Calculated properties

aqueous reaction H2O + H8O7Si5 (SMILES O[Si]12O[SiH2]O[SiH](O[SiH2]O1)O[SiH2]O2) → H10O8Si5 (SMILES O[SiH2]O[SiH]1O[SiH2]O[Si](O)(O)O[SiH2]O1), undissociated solutes at 1 mol L⁻¹ in pure water, no explicit solvent molecules by PBE0-D3(BJ)/SMD//B3LYP-D4 (remark: checked against only a few measurements) => ΔrG(25 °C) 15.2 kJ mol⁻¹
gas-phase reaction SiH3F → SiH3 + F by a collision-limit estimate on r2SCAN-D4//PBE0-D3(BJ) (remark: not checked against measurements) => upper limit of log10 k∞ (k∞ in s⁻¹) at 200 °C -49.8, upper limit of log10 k∞ (k∞ in s⁻¹) at 300 °C -38.1, upper limit of log10 k∞ (k∞ in s⁻¹) at 400 °C -29.9
alpha-germanium, substitutional Al (Al_{Ge}), at the measured lattice, charge -1, atom: Ge with 1 Al at 2.44 Å and 3 Ge at 2.44 Å, 2.4 Å from the defect by HSE06 ΔSCF on r2SCAN geometries (remark: such values missed their lab check; one k-point can split like atoms by about 0.3 eV) => Ge 2p core-level shift relative to the perfect crystal -0.61 eV
amorphous indium zinc oxide (In:Zn = 2:1 in atomic ratio) with interstitial hydrogen, 168-atom cell, configuration 2 by HISS + transition-state theory with r2SCAN prefactors (remark: a learned potential made the glass; the activation energy is too high, to judge by measurements) => effective activation energy of defect diffusion, charge state +1, 100 to 400 °C 1.45 eV, log₁₀(D₀ / cm² s⁻¹) for charge state +1, 100–400 °C -0.4
ZnInGaO4 [R3m], Sb on Zn's site, ordered model, charge +1 by DFT-HSE06 (remark: its small supercell probably lowers the symmetry) => dNN(Sb–O) 2.04 angstrom, spring constant for stretching between antimony and the closest oxygen atom 11.0 eV/Å², separation of antimony from its 2nd nearest neighbouring oxygen atom 2.12 angstrom, Sb–O stretching force constant for the 2nd nearest O atom 6.5 eV/Å², interatomic distance r(Sb–O) to the 3rd closest O atom 2.12 angstrom, Sb–O bond-stretching force constant k (3rd closest O atom) 4.3 eV/Å²
H loss from cyclo[C(CH₂CH₃)CH₂CH₂CHCHCH]* to the surface, giving cyclo[C(CH₂CH₃)CH₂CHCHCHCH]* + H*, on Mo(110) by rev-vdW-DF2 (remark: not checked against measurements) => reaction energy at infinite separation of the adsorbed species -0.54 eV
gas-phase reaction BCpMe2 → BMe2 + Cp by a collision-limit estimate on PBE0-D3(BJ) (remark: not checked against measurements) => upper limit of log10 k∞ (k∞ in s⁻¹) at 200 °C -18.6, upper limit of log10 k∞ (k∞ in s⁻¹) at 300 °C -11.8, upper limit of log10 k∞ (k∞ in s⁻¹) at 400 °C -7.1
gaseous Ta(O)Me2⁻, singlet, anion of: dimethyloxotantalum by ωB97M-V//ωB97X-D3(BJ) => E(triplet) − E(singlet) 0.44 eV
bare AlN(10-10), band of the symmetric C-H stretch of CH3 bonded to N (2 modes per cell) at the reacting site after the step SiMe3(NMe2) → SiMe3* + NMe2*, 0.9 nm² cell by DFT-PBEsol (remark: the product may have lower forms) => intensity-weighted ⟨ν̃_harm⟩ 2813 cm-1
gaseous SnMe3I, name: iodotrimethyltin by ωB97M-V//ωB97X-D3(BJ) => cation energy change on optimisation from the neutral molecule's geometry -0.33 eV
amorphous mixed oxide of indium, gallium and zinc in the atomic proportions 2:2:1, In atom (bonded to 5 O; 3.04 Å from the defect) at interstitial H (charge +1; as a hydroxyl; nearest metals Ga at 2.5 Å, Zn at 2.6 Å, In at 2.8 Å, In at 2.8 Å and In at 3.0 Å) by DFT-r2SCAN (remark: not checked against measurements; a learned potential made the glass; without the cell's charged background, about 0.2 eV higher per unit of positive charge; with the core hole its sign may differ) => initial-state contribution to the In 1s binding energy shift from the average over In atoms in the defect-free film -0.17 eV, In 1s BE shift (initial state only, same atom, defective minus pristine) 0.06 eV
Kr + Mo system (two neutral atoms in free space), pair energy minus the sum of the isolated-atom energies, lowest state found by scalar-relativistic PBE0 (remark: not checked against measurements) => pair interaction energy at an interatomic distance of 2.2 Å 2.275 eV, pair interaction energy at an interatomic distance of 2.4 Å 1.151 eV, pair interaction energy at an interatomic distance of 2.6 Å 0.603 eV, pair interaction energy at an interatomic distance of 2.8 Å 0.326 eV, pair interaction energy at an interatomic distance of 3 Å 0.180 eV, pair interaction energy at an interatomic distance of 3.25 Å 0.086 eV
gaseous IrMe3⁺, doublet, cation of: trimethyliridium by ωB97X-D3(BJ) => ZPE 2.963 eV
CH₃NH₂(ads) → CH₃NH(ads) + H(ads) on the Ru(101̄1) surface by harmonic transition-state theory on RPBE//rev-vdW-DF2 => base-10 logarithm of the forward reaction rate constant in s⁻¹ at 200 °C 2.9, base-10 logarithm of the forward reaction rate constant in s⁻¹ at 300 °C 4.5, base-10 logarithm of the forward reaction rate constant in s⁻¹ at 400 °C 5.7, log10 of the reverse rate constant in s⁻¹ at 300 °C, per site at unit coverages 1.9, log₁₀ of the surface reaction probability per collision from the gas phase at 300 °C -6.1
monoclinic hafnium oxide [P2₁/c], Be incorporated on the Hf sublattice (Be_{Hf}), charge -2, atom: O with 3 Hf at 2.07 to 2.13 Å, 2.3 Å from the defect by DFT-r2SCAN => net Bader charge on O in the ground state -1.29 e, shift in the QTAIM atomic charge of O from its value in the defect-free crystal 0.06 e
2H-tungsten diselenide [P6₃/mmc], Rh incorporated on the W sublattice (Rh_{W}) by r2SCAN+rVV10 with HSE06 band edges => q_max (stable charge states) 1 e
rock-salt MgO with 1 Be for Mg in 16 formula units, (111) film at -1% biaxial strain, space group Cm, pseudocubic axes a ≤ b ≤ c, single domain at 0 K and fixed strain by DFT (LDA) (remark: the same calculation in r2SCAN+rVV10 missed its lab check; r2SCAN+rVV10 misses the rise in permittivity seen in real (Be,Mg)O films) => lowest principal value of the static dielectric constant κ 9.36, intermediate principal value of the static permittivity tensor 9.51, max. principal static k-value 10.4
subsurface carbon occupying an interstitial position in Al-terminated theta-CuAl₂(001), C in its lowest-energy position at depths up to 2.15 Å, 1.4 atoms nm⁻² by rev-vdW-DF2 => lowest of the three vibrational frequencies of C (host atoms fixed) 442 cm-1, frequency ν of the second stiffest of the three localized C modes with the host held fixed 492 cm-1, highest of the three vibrational frequencies of C (host atoms fixed) 605 cm-1
Na adatom on a free-standing 1H-TaS₂ monolayer containing a single top-layer S vacancy, initial adsorption site, atom arriving from below by rev-vdW-DF2 (remark: the same calculation in r2SCAN+rVV10 missed its lab check) => atom height above the monolayer mid-plane -3.35 angstrom
aqueous conversion of [SiO2F(OH)]²⁻ (tetrahedral, singlet) to [SiF(OH)5]²⁻ (octahedral, singlet), stoichiometry completed with H₂O(l) by PBE0-D3(BJ)/SMD//B3LYP-D4 with no outer waters (remark: not checked against measurements) => change in standard Gibbs free energy at 25 °C 33.9 kJ mol⁻¹
bare Si(001)-2×1, band of the antisymmetric stretch of H bonded to Ge and Si (one mode per cell) at the reacting site after the step Ge2H6(g) → Ge2H5* + H* (at neighbouring atoms of two dimers in one row (bare Si and bare Si)), simulation cell of 2.4 nm² by DFT-PBEsol (remark: the product may have lower forms) => ω_harm 1535 cm-1
α-quartz silica [P3₂21], pair made of Zr incorporated on the Si sublattice and interstitial O (Zr_{Si}–Oᵢ), charge +2, spin 1, about C1 symmetry, nucleus: Zr with 5 O at 1.89 to 2.36 Å, part of the defect, 3.45 Å from the atom with the most spin by DFT-HSE06 (remark: the sign means little, as η is near 1) => ⁹¹Zr quadrupole coupling constant CQ 31.1 MHz, electric field gradient asymmetry parameter 0.97
gaseous Al(SiMe3)Cl2, name: dichloro(trimethylsilyl)aluminium by binary-encounter-Bethe (BEB) theory on Hartree-Fock orbitals with an ωB97M-V threshold (remark: not checked against measurements) => 10 eV total electron ionisation (EI) cross-section 0.119 Å², 12 eV total electron ionisation (EI) cross-section 0.533 Å², 15 eV total electron ionisation (EI) cross-section 2.51 Å², 20 eV total electron ionisation (EI) cross-section 7.65 Å², 30 eV total electron ionisation (EI) cross-section 14.5 Å², 50 eV total electron ionisation (EI) cross-section 19.8 Å²
SiH₂F₂* decomposition to SiH₂F* + F* on the Si termination of C49-TiSi₂(021) in the a < c < b cell setting by RPBE//rev-vdW-DF2 => transition-state energy relative to the gas-phase reactant 1.13 eV
tantalum trialuminide (TaAl₃) [I4/mmm], D022 structure, in tension along [001], other stresses relaxed by DFT-r2SCAN (remark: past the first instability in r2SCAN) => volume strain εV in tension at ε = 17.5% 14.1 %, volume strain εV in tension at ε = 20% 16.2 %, volume strain εV in tension at ε = 22.5% 18.3 %, volume strain εV in tension at ε = 25% 20.5 %, volume strain εV in tension at ε = 27.5% 22.7 %, volume strain εV in tension at ε = 30% 24.9 %
the aqueous conversion of [InCl(H2O)5]²⁺ (octahedral, singlet) to [InCl(H2O)6]²⁺ (pentagonal bipyramidal, singlet), balanced by liquid water by r2SCAN-D4/SMD//B3LYP-D4 with no outer waters (remark: not checked against measurements) => change in standard Gibbs free energy at 25 °C 14.6 kJ mol⁻¹
gas-phase ion-pair formation e⁻ + ZnCl2(NMe3) → ZnCl(NMe3)⁺ + Cl⁻ + e⁻ by PBE0-D3(BJ)//ωB97X-D3(BJ) (remark: not checked against measurements) => thermodynamic threshold energy at 0 K 6.86 eV
(2×1)-reconstructed Si₀.₅Ge₀.₅(100) with each dimer atom capped by one H, reaction Ge-H* + AsH3 → Ge-AsH2* + H2, 1.22 nm² slab cell, gas phase at 10 Pa by transition-state theory on HSE06-D3(BJ)//r2SCAN+rVV10 (remark: r2SCAN+rVV10 missed its lab check on sticking probabilities; one random arrangement of the alloy; with estimated vibrations) => lg(r_net / s⁻¹) per site, competing pathways excluded, T = 150 °C -17.8, lg(r_net / s⁻¹) per site, competing pathways excluded, T = 250 °C -14.1, lg(r_net / s⁻¹) per site, competing pathways excluded, T = 350 °C -11.5, lg(r_net / s⁻¹) per site, competing pathways excluded, T = 450 °C -9.6
amorphous indium zinc oxide with an atomic In:Zn ratio of 1:5, Zn atom (bonded to 3 O and 1 H; to 4 O without the defect; 1.73 Å from the defect) at an O vacancy holding one H (charge -1; as H on metal; the missing O was bonded to 1 In and 3 Zn; nearest metals Zn at 1.8 Å, Zn at 2.2 Å, In at 2.3 Å, Zn at 2.5 Å and Zn at 3.1 Å) by DFT-r2SCAN (remark: such values missed their lab check; a learned potential made the glass; it may ionize in a larger cell; metals trap two of the electrons, and in HSE06 such forms are almost never as stable as charge +1) => QCC C_Q for Zn-67 -20.7 MHz, quadrupolar asymmetry parameter ηQ 0.88
Ir [Fm-3m], interstitial C by PBEsol + defect scattering theory (remark: spin-orbit coupling would change it) => residual resistivity increase per at.% of defects, dilute limit 2.07 μΩ cm per at.%
hexagonal ZnO (P63mc) with Sr substituting for 2.78% of the Zn atoms (1.2×10²¹ cm⁻³), neutral dopants in a periodic supercell, undoped r2SCAN lattice parameters, without SOC by LAK on r2SCAN geometries (remark: not checked against measurements) => VBM shift upon doping, with host-core alignment 0.015 eV, Bloch character retained by the valence band edge 93 %, Sr contribution to the valence band maximum 0.2 %, dopant-induced CB edge shift (host-core reference) 0.091 eV, spectral weight retained by the conduction band edge 95 %, Sr-projected weight of the conduction-band edge 0.7 %
W(110)–monoclinic HfO₂(010)–W(110) junction with O added at an areal density of 5.6 nm⁻², O atom (bonded to 3 Hf at 2.04 to 2.12 Å; 2.8 Å from the defect's centre; 4.5 Å into the monoclinic HfO2(010) from the electrode's outer plane) at Cl on O's site (2.1 Å into the monoclinic HfO2(010) from the electrode's outer plane) in a stack by PBEsol ΔSCF on r2SCAN geometries (remark: atoms' shifts narrowly missed their lab check; one small model of the interface; includes a wider rearrangement of the stack; atoms move off their sites; the oxide's binding energies are probably too high) => EB(O 1s) relative to EF, calibrated to one measured peak 531.08 eV